Calculated properties

[RPBE on rescaled r2SCAN geometries] molybdenum (Mo) (space group Im-3m, #229), interstitial O paired with Al substituting for Mo, 108 atoms in the defect-free supercell (remark: not checked against measurements; the interaction reaches far, so further shells and periodic images may matter; only an order of magnitude, with no vibrational entropy): log₁₀ K_eq for the pairing reaction X + Y ⇌ XY at 100 °C (dilute limit, concentrations normalized per host atom) = 13.3, log₁₀ K_eq for the pairing reaction X + Y ⇌ XY at 400 °C (dilute limit, concentrations normalized per host atom) = 7.5
[RPBE on rescaled r2SCAN geometries] Al (space group Fm-3m), Mn-F pair (Mn on Al's site and F off-centre on a vacant Al site), 108-site supercell (remark: not checked against measurements; takes r2SCAN's k-mesh correction, which is too large for this functional; may include binding to the vacancy beside F; may not be converged with the k-mesh; only an order of magnitude, with no vibrational entropy): log₁₀ K_eq for the pairing reaction X + Y ⇌ XY at 100 °C (dilute limit, concentrations normalized per host atom) = 2.1, log₁₀ K_eq for the pairing reaction X + Y ⇌ XY at 400 °C (dilute limit, concentrations normalized per host atom) = 1.6
[RPBE on rescaled r2SCAN geometries] copper (Cu) (space group Fm-3m, #225), interstitial N paired with Mo substituting for Cu, 108 atoms in the defect-free supercell (remark: not checked against measurements; only an order of magnitude, with no vibrational entropy): log₁₀ K_eq for the pairing reaction X + Y ⇌ XY at 100 °C (dilute limit, concentrations normalized per host atom) = 19.8, log₁₀ K_eq for the pairing reaction X + Y ⇌ XY at 400 °C (dilute limit, concentrations normalized per host atom) = 11.3
[r²SCAN] copper dialuminide (CuAl2) (space group I4/mcm, #140), interstitial-interstitial F–O complex, theta phase, supercell of 96 atoms when defect-free (remark: not checked against measurements; only an order of magnitude, with no vibrational entropy): log₁₀ K_eq for the pairing reaction X + Y ⇌ XY at 100 °C (dilute limit, concentrations normalized per host atom) = 5.2, log₁₀ K_eq for the pairing reaction X + Y ⇌ XY at 400 °C (dilute limit, concentrations normalized per host atom) = 3.2
[PBEsol on rescaled r2SCAN geometries] iridium (Ir) (space group Fm-3m, #225), interstitial N paired with Ti substituting for Ir, 108 atoms in the defect-free supercell (remark: not checked against measurements; only an order of magnitude, with no vibrational entropy): log₁₀ K_eq for the pairing reaction X + Y ⇌ XY at 100 °C (dilute limit, concentrations normalized per host atom) = 5.2, log₁₀ K_eq for the pairing reaction X + Y ⇌ XY at 400 °C (dilute limit, concentrations normalized per host atom) = 3.2
[PBEsol on rescaled r2SCAN geometries] elemental rhodium (Rh) (space group Fm-3m, #225), pair of O atoms occupying interstitial sites, 108 atoms in the defect-free supercell (remark: not checked against measurements; the interaction reaches far, so further shells and periodic images may matter; only an order of magnitude, with no vibrational entropy): log₁₀ K_eq for the pairing reaction X + Y ⇌ XY at 100 °C (dilute limit, concentrations normalized per host atom) = 4.0, log₁₀ K_eq for the pairing reaction X + Y ⇌ XY at 400 °C (dilute limit, concentrations normalized per host atom) = 2.2